Simulation summary

compound, symmetry, system, theory, remark, result
Co₂Ag₂Cu₃, "R3m, No. 160", under an applied pressure of 3 GPa, TM, -, density of states within about 0.2 eV of the Fermi level 0.536 states/eV per atom; spin polarisation near the Fermi level -44.79 %; largest spin moment on one atom 1.781 μB
C4H4N6S2, C2/c, at 8 GPa, HLE16, doubtful, electron effective mass 4.54 m_e
AlBP2, R3m, on the lattice of AlBAs2, GGA-PBEsol, -, elastic constant C33 179.5 GPa; elastic constant C44 53.36 GPa; Poisson's ratio (Hill average) 0.136; longitudinal speed of sound in a polycrystal 7.718 km/s; transverse speed of sound in a polycrystal 5.009 km/s; elastic Debye temperature 623.0 K
Pt₅Cu, "P6̄2m, No. 189", -, HSEsol, -, theoretical band gap 0.0 eV
In₃Ga₃Sb₅As, "Pm, No. 6", -, PET-MAD-S 1.6 (machine-learned potential), without LO-TO splitting, highest zone-center phonon 234 cm-1
ZnInAsSe, "R3m, No. 160", -, SCAN, doubtful: it includes the strain energy of another functional's geometry, formation energy -0.5 eV/atom
chromium diarsenide (CrAs₂), "P6̄m2, No. 187", -, HSE, -, volume 16 Å³/atom
MgGaInSe₂STe, "P1, No. 1", -, GGA-PBEsol, -, electron effective mass 0.15 m_e
C₅H₆N₂O₄, "P1̄, No. 2", +1% isotropic strain within the (010) plane, r2SCAN+D3(BJ), -, theoretical smallest direct gap 3.608 eV
tetragonal double perovskite Cs₂AgAuCl₆, -, uniaxial strain ε = +2.4% along [001], LDA, -, "energy relative to the unstrained cell 1.545 meV/atom; uniaxial stress, positive in tension 0.954 GPa"
FeTaTe3, P21/m, spins ferromagnetic, HSE06+D3(BJ), -, magnetic moment 0.5 μB/atom
PbGeP2, I-42d, -, r²SCAN, -, density 5.933 g/cm³; mean distance to the nearest neighbour 2.481 Å; lattice constant a 6.773 Å; lattice constant c 8.341 Å; mean distance from the Pb site to its 4 nearest neighbours 2.955 Å